PBEsol gives Ta3Ir2NiZnAl2 [Amm2] a bulk modulus of 224 GPa.